Calculations on Na9Sn4 (Cmcm) with r2SCAN yield a ΔEf of -0.24 eV per atom.
With PBEsol, we obtain for orthorhombic strontium hafnium zirconium oxide Sr2HfZrO6 (Pmna, no. 53) a ΔEf of -3.46 eV per atom.
Calculations on tetragonal PdCuAl4 intermetallic (P4/mmm, no. 123) with PBEsol (remark: doubtful: it includes the strain energy of another functional's geometry) yield a ΔEf of -0.26 eV per atom.
Calculations on orthorhombic zinc indium aluminum oxide ZnInAlO4 (Imma, no. 74) with LDA (remark: doubtful: it includes the strain energy of another functional's geometry) yield a ΔEf of -2.28 eV per atom.
With PBE+U, we obtain for rhombohedral europium iron boride Eu2Fe17B3 (R-3m, no. 166) a ΔEf of 0.05 eV per atom.
With PBEsol, we obtain for Y2In3N5 (R-3m) a ΔEf of -0.68 eV per atom.
With PBE, we obtain for orthorhombic indium gold oxide InAuO (Cmme, no. 67) a ΔEf of -0.32 eV per atom.
Calculations on monoclinic sodium magnesium aluminum sulfide NaMgAlS3 (C2/c, no. 15) with PBE (remark: doubtful: it includes the strain energy of another functional's geometry) yield a ΔEf of -1.05 eV per atom.
Calculations on rhombohedral Ga3Al2As4Bi (R3m, no. 160) with PET-OMat-S (machine-learned potential) yield a ΔEf of -0.27 eV per atom.
With PBEsol, we obtain for MgZn7S6Se2 (P3m1) a ΔEf of -0.84 eV per atom.
Calculations on orthorhombic Pd3Ag3Sn2 intermetallic (Pmm2, no. 25) with PBEsol yield a ΔEf of -0.27 eV per atom.
Calculations on trigonal SnSi7C4Ge4 (P3m1, no. 156) with SevenNet-l3i5 (machine-learned potential) yield a ΔEf of 0.30 eV per atom.
With SCAN, we obtain for rhombohedral Ru2Co4InAl intermetallic (R-3m, no. 166) (remark: doubtful: it includes the strain energy of another functional's geometry) a ΔEf of -0.09 eV per atom.
With r2SCAN+SOC, we obtain for orthorhombic VW3 intermetallic (Cmmm, no. 65) a ΔEf of -0.05 eV per atom.
Calculations on orthorhombic titanium ruthenium nickel silicide TiRuNi2Si8 (Cmmm, no. 65) with PBE (remark: doubtful: it includes the strain energy of another functional's geometry) yield a ΔEf of -0.29 eV per atom.
With PBE+D3, we obtain for cubic indium aluminum carbide InAlC (F-43m, no. 216) a ΔEf of 1.20 eV per atom.